Calculated properties

Task: estimate the r²SCAN, with a core hole result for ZnSc₉N₁₀ [P4/m].
Answer: mean Sc 2p3/2 BE (with core hole) 397.85 eV and maximum Sc 2p3/2 BE difference between sites 0.13 eV

Q: What does r²SCAN, with a core hole give for Sc₆N₇ [P3̄m1] (element: Sc)?
A: The mean Sc 2p3/2 BE (with core hole) is 398.78 eV and the maximum Sc 2p3/2 BE difference between sites is 0.36 eV.